First-principles data

r2SCAN meta-GGA predicts that Sc₃Rh₄Si₄ (space group #71) has an interband contribution to ε2 at 3 eV of 15 and an interband contribution to ε2 at 5 eV of 8.1.

r2SCAN+rVV10 gives Ca₄La₂Bi₃O₂ (space group #139) an interband contribution to ε2 at 3 eV of 6.4 and an interband contribution to ε2 at 5 eV of 9.7.

r2SCAN meta-GGA gives Ba₄IrAu (space group #140) an interband contribution to ε2 at 3 eV of 5.7 and an interband contribution to ε2 at 5 eV of 7.2.

r2SCAN meta-GGA predicts that Zr₅As₃S (space group #193) has an interband contribution to ε2 at 3 eV of 9.6 and an interband contribution to ε2 at 5 eV of 12.

r2SCAN meta-GGA predicts that MoPd₄ (space group #87) has an interband contribution to ε2 at 0.5 eV of 66, an interband contribution to ε2 at 0.75 eV of 65, an interband contribution to ε2 at 1 eV of 55, an interband contribution to ε2 at 1.25 eV of 45, an interband contribution to ε2 at 1.5 eV of 47 and an interband contribution to ε2 at 2 eV of 61.

r2SCAN+rVV10 predicts that Ba₂Pd₃InSb₄ (space group #115) has an interband contribution to ε2 at 0.5 eV of 75, an interband contribution to ε2 at 0.75 eV of 34, an interband contribution to ε2 at 1 eV of 20, an interband contribution to ε2 at 1.25 eV of 14, an interband contribution to ε2 at 1.5 eV of 11 and an interband contribution to ε2 at 2 eV of 11.

r2SCAN meta-GGA gives Zr₆PdGe₂ (space group #189) an interband contribution to ε2 at 3 eV of 12 and an interband contribution to ε2 at 5 eV of 10.

r2SCAN meta-GGA predicts that Y₂Pd₂Cu (space group #12) has an interband contribution to ε2 at 3 eV of 11 and an interband contribution to ε2 at 5 eV of 6.6.

r2SCAN meta-GGA gives La₃Pt (space group #62) an interband contribution to ε2 at 0.5 eV of 102, an interband contribution to ε2 at 0.75 eV of 70, an interband contribution to ε2 at 1 eV of 51, an interband contribution to ε2 at 1.25 eV of 40, an interband contribution to ε2 at 1.5 eV of 30 and an interband contribution to ε2 at 2 eV of 17.

r2SCAN+rVV10 predicts that Ba₃Ni₂Sb₄ (space group #12) has an interband contribution to ε2 at 3 eV of 7.6 and an interband contribution to ε2 at 5 eV of 6.8.

r2SCAN+rVV10 gives Ag2AuGeTe4 (space group I-42m) an interband contribution to ε2 at 3 eV of 6.7 and an interband contribution to ε2 at 5 eV of 8.6.

r2SCAN meta-GGA gives Pd₈InSb₂ (space group #12) an interband contribution to ε2 at 0.5 eV of 100, an interband contribution to ε2 at 0.75 eV of 45, an interband contribution to ε2 at 1 eV of 27, an interband contribution to ε2 at 1.25 eV of 25, an interband contribution to ε2 at 1.5 eV of 24 and an interband contribution to ε2 at 2 eV of 18.

r2SCAN meta-GGA gives TbRhSn (space group #189) an interband contribution to ε2 at 3 eV of 14 and an interband contribution to ε2 at 5 eV of 9.1.

r2SCAN meta-GGA predicts that BaCuZnP₂ (space group #12) has an interband contribution to ε2 at 0.5 eV of 6.6, an interband contribution to ε2 at 0.75 eV of 8.2, an interband contribution to ε2 at 1 eV of 10, an interband contribution to ε2 at 1.25 eV of 6.6, an interband contribution to ε2 at 1.5 eV of 6.4 and an interband contribution to ε2 at 2 eV of 5.8.

r2SCAN meta-GGA gives LaPt₂In (space group #194) an interband contribution to ε2 at 0.5 eV of 91, an interband contribution to ε2 at 0.75 eV of 47, an interband contribution to ε2 at 1 eV of 26, an interband contribution to ε2 at 1.25 eV of 23, an interband contribution to ε2 at 1.5 eV of 16 and an interband contribution to ε2 at 2 eV of 10.

r2SCAN meta-GGA predicts that Ca₂PdZn₄Ga₃ (space group #115) has an interband contribution to ε2 at 0.5 eV of 83, an interband contribution to ε2 at 0.75 eV of 57, an interband contribution to ε2 at 1 eV of 33, an interband contribution to ε2 at 1.25 eV of 25, an interband contribution to ε2 at 1.5 eV of 23 and an interband contribution to ε2 at 2 eV of 15.